Computed values

| Crystal | Space group | System | Method | Remark | Result | measured |
|---|---|---|---|---|---|---|
| Ba2Cu4Sn3Bi | P-4m2 | -2% biaxial strain in the (100) plane | r2SCAN | - | theoretical band-gap energy 0.00 eV | - |
| rhombohedral In₄Al₃PAs₆ | #160 | - | HSE06 | - | theoretical lowest direct bandgap 1.196 eV | - |
| Cu6AlSn | P-6m2 | on the lattice of Cu6InSn | PBEsol | - | average DOS within approximately ±0.2 eV of the Fermi level 0.324 states/eV per atom | - |
| monoclinic Hg₂Zn₃Se₃Te₂ | #8 | - | HSE06 | - | formation energy from the elements -0.55 eV/atom | - |
| hexagonal delafossite ScCuO₂ | - | uniaxial [0001] strain of +1.5% | M06-2X | doubtful: the step to a band edge, which was taken from another method's bands, may not hold here | theoretical band-gap energy 7.03 eV | unstrained ScCuO2 (phase not stated): band gap = 3.5 eV |
| orthorhombic Al₄NP₂Sb | #38 | ordered, space group Pm, 62% unlike pairs | r2SCAN | - | average volume per atom 19.4 A^3/atom | - |
| tetragonal MoSiC₂ | #115 | under 2.5 GPa pressure | r2SCAN | - | relative volume variation -1.143 % | - |
| MoFeB2 | Pnma | - | PBEsol | - | formation energy from the elements -0.41 eV/atom | - |